r2SCAN+rVV10 shifted to the HSE06 gap gives RbGeH (P21/m) a refractive index at long wavelengths of 2.67, an electronic permittivity of 7.15, a refractive index at 589 nm of 3.42, a birefringence at long wavelengths of 0.976, a birefringence at 589 nm of 2.503 and an onset of direct absorption at 1 per μm of 1.17 eV.
r2SCAN+rVV10 shifted to the HSE06 gap gives C2H9Cl2N5 (No. 14) a refractive index at long wavelengths of 1.71, an electronic permittivity of 2.92, a refractive index at 589 nm of 1.74, a birefringence at long wavelengths of 0.181, a birefringence at 589 nm of 0.195 and a Abbe number of 38.
r2SCAN shifted to the HSE06 gap gives Ag2BeGeO4 (No. 82) a refractive index at long wavelengths of 1.99, an electronic permittivity of 3.95, a refractive index at 589 nm of 2.06, a birefringence at long wavelengths of 0.016, a birefringence at 589 nm of 0.021 and an onset of direct absorption at 1 per μm of 2.61 eV.
r2SCAN shifted to the HSE06 gap predicts that Rb3PbHg2F9 (No. 164) has a refractive index at long wavelengths of 1.65, an electronic permittivity of 2.73, a refractive index at 589 nm of 1.70, a birefringence at long wavelengths of 0.022, a birefringence at 589 nm of 0.030 and a Abbe number of 18.
r2SCAN+rVV10 shifted to the HSE06 gap predicts that C4H18N2O9P2 (No. 2) has a refractive index at long wavelengths of 1.54, an electronic permittivity of 2.36, a refractive index at 589 nm of 1.55, a birefringence at long wavelengths of 0.030, a birefringence at 589 nm of 0.031 and a Abbe number of 85.
r2SCAN shifted to the HSE06 gap predicts that EuZnAsF (P4/nmm) has a refractive index at long wavelengths of 2.95, an electronic permittivity of 8.68, a refractive index at 589 nm of 3.01, a birefringence at long wavelengths of 0.293, a birefringence at 589 nm of 0.141 and an onset of direct absorption at 1 per μm of 1.42 eV.
r2SCAN+rVV10 shifted to the HSE06 gap predicts that PNH3F5 (No. 14) has a refractive index at long wavelengths of 1.43, an electronic permittivity of 2.05, a refractive index at 589 nm of 1.44, a birefringence at long wavelengths of 0.005, a birefringence at 589 nm of 0.005 and a Abbe number of 130.
r2SCAN shifted to the HSE06 gap gives KAg2BiF8 (P-1) a refractive index at long wavelengths of 1.74, an electronic permittivity of 3.04, a refractive index at 589 nm of 1.83, a birefringence at long wavelengths of 0.219, a birefringence at 589 nm of 0.286 and a Abbe number of 5.7.